formula & symmetry & functional & vibrational free energy at 50 K [meV atom⁻¹] & vibrational free energy at 100 K [meV atom⁻¹] & vibrational free energy at 200 K [meV atom⁻¹] & vibrational free energy at 298 K [meV atom⁻¹] & vibrational free energy at 600 K [meV atom⁻¹] & vibrational free energy at 1000 K [meV atom⁻¹] \\
\hline
ZnCoO$_{3}$ & #15 & r²SCAN+U & 74 & 73 & 65 & 51 & -26 & -183 \\
Ba$_{2}$TaO$_{4}$ & #139 & r2SCAN meta-GGA & 48 & 45 & 31 & 8 & -102 & -306 \\
NaScGe2O6 & C2/c & r2SCAN meta-GGA & 71 & 70 & 61 & 45 & -40 & -207 \\
CaMgF4 & C2/c & r2SCAN meta-GGA & 53 & 52 & 43 & 25 & -69 & -251 \\
CaNi$_{2}$O$_{3}$(O$_{2}$) & #59 & r²SCAN+U & 69 & 68 & 60 & 45 & -37 & -200 \\
La$_{2}$B$_{4}$O$_{9}$ & #2 & r2SCAN meta-GGA & 105 & 104 & 98 & 87 & 25 & -106 \\
CaIr$_{2}$O$_{6}$ & #162 & r2SCAN meta-GGA & 69 & 67 & 58 & 42 & -42 & -209 \\
AlPS4 & P-42c & r²SCAN+rVV10 & 54 & 50 & 36 & 13 & -94 & -294 \\
SrMn$_{2}$AsP & #107 & r2SCAN meta-GGA & 31 & 27 & 7 & -23 & -158 & -397 \\
NiRhTaO6 & P42nm & r²SCAN+U & 69 & 68 & 60 & 45 & -37 & -201 \\
RbAg(NO3)2 & P21/c & r2SCAN meta-GGA & 87 & 83 & 66 & 42 & -64 & -256 \\
SrS$_{2}$O$_{7}$ & #2 & r2SCAN meta-GGA & 92 & 89 & 76 & 56 & -35 & -206 \\